Simulation summary

Compound & System & Functional & Remark & Result \\
\hline
Si dangling bond backed by two Si and one Ge near the interface of the HfO$_2$/SiO$_2$ stack on Si$_{0.5}$Ge$_{0.5}$(001) strained to Si & 0.6 Å into the Si0.5Ge0.5 from interface 4, the lower (001) face of Si0.5Ge0.5 against SiO2 & HISS & one site in one model; one charge is only metastable; the same calculation in HSE06 failed its lab check on Si and SiC & E$_t$ − E$_v$ (+1/0), Si$_{0.5}$Ge$_{0.5}$ -0.36 eV \\
Si vacancy near the heterointerface of Si$_{0.5}$Ge$_{0.5}$ coherently grown on Si(001) & 7.7 Å into the Si0.5Ge0.5 from interface 1, at a site bonded to 2 Ge + 2 Si & r2SCAN & one site in one model; the same calculation in HSE06 missed its lab check & E$_t$ − E$_v$ (0/-1), Si$_{0.5}$Ge$_{0.5}$ 0.19 eV; E$_t$ − E$_v$ (-1/-2), Si$_{0.5}$Ge$_{0.5}$ 0.41 eV \\
O vacancy near the SiO$_2$/Si$_{0.5}$Ge$_{0.5}$(001) interface, with Si$_{0.5}$Ge$_{0.5}$ strained to Si & 0.7 Å into the amorphous SiO2 from interface 2, at a site bonded to 2 Si & HSE06 & one site in one model; one charge is only metastable; this method missed its lab check & E$_t$ − E$_v$ (+2/+1), Si$_{0.5}$Ge$_{0.5}$ -0.44 eV; (+2/+1) charge transition level below the CBM of Si$_{0.5}$Ge$_{0.5}$ 1.18 eV; (+2/+1) charge transition level above the VBM of amorphous SiO$_2$ 4.18 eV; conduction band minimum of amorphous SiO$_2$ minus the (+2/+1) charge transition level 3.29 eV; E$_t$ − E$_v$ (+2/0), Si$_{0.5}$Ge$_{0.5}$ -1.23 eV; (+2/0) charge transition level below the CBM of Si$_{0.5}$Ge$_{0.5}$ 1.97 eV \\